First-principles data

alpha-Al2O3 (space group R-3c), Mg on Al's site next to Zn on Al's site, charge +1, spin 3/2, about C1 symmetry, nucleus: Al with 6 O at 1.83 to 1.99 Å, 6.6 Å from the atom with the most spin by DD-PBE0 on HSE06 geometries (remark: the isotropic part lacks core polarization) => isotropic ²⁷Al HFCC -8.46 MHz, ²⁷Al anisotropic hyperfine constant b (A∥ = a + 2b) 0.41 MHz